{"formula": "intermetallic Ta3Au2", "sg": "I4/mmm", "xc": "SevenNet-l3i5 (machine-learned potential)", "B0 [GPa]": 183}